As$_2$SiTe$_4$ [#166] | r2SCAN+rVV10 | volume: 27 Å³ per atom
Sc4HfN4 [R-3m] | r2SCAN | volume: 13 Å³ per atom